DFT results

According to r2SCAN, BaNi2Sb2 (space group C2/m) has a reflectance (λ = 450 nm) of 31 %, a reflectance (λ = 550 nm) of 33 %, a reflectance (λ = 633 nm) of 47 % and a reflectance (λ = 650 nm) of 50 %.